DFT results

interstitial H in amorphous In2O3 (in cells of 150 atoms) by HSE06 (relaxed in HSE06) + transition-state theory with r²SCAN prefactors (remark: a learned potential made the glass; the activation energy is too high, to judge by measurements on In-Ga-Zn oxides) => standard deviation over samples of the activation energy of the defect's diffusivity (charge +1, 100 to 400 °C) 0.14 eV